Computed values

At the r²SCAN+rVV10 level, Rh4Sb3Te5 (space group R3) shows a formation energy from the elements of -0.5 eV atom⁻¹.
At the r²SCAN+rVV10 level, PbCdI4 (space group I41/a, #88) shows a formation energy from the elements of -0.7 eV atom⁻¹.
According to r²SCAN+rVV10, Mg2ZnBeTe4 (space group Pc, #7) has a formation energy from the elements of -0.7 eV atom⁻¹.
According to DFT-r2SCAN, Mg7MnInGa7Al8O32 (space group P1, #1) has a formation energy from the elements of -2.8 eV atom⁻¹.
According to DFT-r2SCAN, Na2Si25C24H15I (space group P1) has a formation energy from the elements of -0.3 eV atom⁻¹.
According to DFT-r2SCAN, Sc2Nb3Al2Si2 (space group Pnma, #62) has a formation energy from the elements of -0.6 eV atom⁻¹.
According to DFT-r2SCAN, Ta5WCrC5 (space group Cm, #8) has a formation energy from the elements of -0.5 eV atom⁻¹.
At the DFT-r2SCAN level, Nb3Ag (space group C2/m, #12) shows a formation energy from the elements of 0.0 eV atom⁻¹.